Simulation summary

NaCl-type SrO by r2SCAN => electronic contribution to the dielectric constant from r2SCAN 3.52 [experiment: electronic permittivity 3.31 (square of refractive index, labelled sodium D line)]
monoclinic Ca2TaMoO6 [P21/c, No. 14] by r2SCAN => magnetic moment 0.00 μB per atom
hexagonal YAgSi [P-62m, No. 189] by r2SCAN => theoretical band-gap energy 0.00 eV
hexagonal SrCuAs [P63/mmc, No. 194] by AMSET without the carriers' screening of phonons (r2SCAN's bands fitted to HSE06's, with spin-orbit coupling) => ratio of POP to total scattering rate for holes in the pristine crystal at room temperature 99 %, AMSET p-type PF_best/PF_worst at room temperature and the optimal doping for the best axis 5.5, doping-optimised p-type AMSET power factor along the most favourable axis at room temperature 10.8 μW/(cm K²), AMSET-predicted p-type electrical conductivity at a carrier density of 10¹⁹ cm⁻³ and T = 300 K 247 S/cm, AMSET-calculated mobility at room temperature for a hole concentration of 10¹⁹ cm⁻³ 154 cm² V⁻¹ s⁻¹
cubic Ga4GeS4 [Pa-3, No. 205] by r2SCAN+rVV10 => largest principal value of the r2SCAN BTE lattice thermal conductivity tensor at room temperature 8.79 W/mK
monoclinic SrAuO2 [C2/m, No. 12] by PBEsol, with HSE06's band energies => percentage of n-type resistivity due to acoustic-phonon scattering, rounded to the nearest 5% 0.00 %, electron transport lifetime τtr 11 fs, electron mobility along the highest-mobility axis (full matrix elements) 54 cm² V⁻¹ s⁻¹, magnitude of the thermoelectric power α for electron doping of 10¹⁸ cm⁻³ within that model 460 uV/K, electron density-of-states effective mass (HSE06) 1.11 m0, product of the electron mobility and the 3/2 power of the relative DOS effective mass 40 cm² V⁻¹ s⁻¹
cubic double perovskite Ba2ZnWO6 by HSE06 => theoretical band-gap energy 4.51 eV
orthorhombic NaAs [P212121, No. 19] by HSE06 => theoretical minimum vertical gap between the valence and conduction bands 1.21 eV, volumetric mass density 3.34 g cm⁻³, formation energy with respect to competing phases -38 meV/atom
monoclinic RbThF5 [P21/c, No. 14] by HSE06 => theoretical minimum vertical gap between the valence and conduction bands 9.23 eV
hexagonal K6MgTe4 [P63mc, No. 186] by HSE06 => theoretical band-gap energy 2.73 eV
triclinic P4O7S [P-1, No. 2], (01-1) surface plane by r2SCAN+rVV10 => γ_surf 0.12 J m⁻²
ZnTaO3 [P-1] by r2SCAN => volumetric mass density 7.14 g cm⁻³, formation energy with respect to competing phases 122 meV/atom, cohesive energy per atom 5.98 eV atom⁻¹
monoclinic HfMoO4 [P2/c, No. 13] by r2SCAN0 => enthalpy of formation -2.91 eV atom⁻¹
trigonal HgBi2 [P-3m1, No. 164] by r2SCAN+rVV10, from the Fermi surface => ⟨ωp⟩ 4.71 eV
NaMnCl4 [C2/c] by Boltzmann equation in r2SCAN+rVV10 (remark: without scattering by spins) => ratio of the largest to the smallest principal lattice thermal conductivity at room temperature in r2SCAN with van der Waals interactions 3.66, minimum over directions of the lattice thermal conductivity κl at room temperature from r2SCAN Boltzmann transport 0.48 W/mK, r2SCAN BTE lattice thermal conductivity at room temperature, averaged over x, y and z 1.30 W/mK
rhombohedral Tm2RuZn3 [R-3m, No. 166] by isotropic Eliashberg theory in r2SCAN => isotropic Eliashberg Tc 0.3 K